First-principles data

Ba3CuPtO6 (space group C2/c, No. 15) by r2SCAN meta-GGA -> cell volume per atom 15.7 A^3/atom